bare W(110), surface W atom (bonded to 10 W, and to C of the adsorbate; level with the adsorbate-free surface's top heavy atom; one of 2 alike) beside intact adsorbed benzene, coverage 0.88 per nm² by r²SCAN ΔSCF on r²SCAN+rVV10 geometries (remark: its lab check passed, but had no case like this) → core-level W 4f7/2 binding energy (from the Fermi level, calibrated to one measured line) 31.16 eV, core-level W 4f7/2 binding-energy shift (relative to the substrate's own line) -0.23 eV, initial-state part of the W 4f7/2 shift (relative to the substrate's own line) -0.13 eV, final-state (screening) part of the W 4f7/2 shift (relative to the substrate's own line) -0.10 eV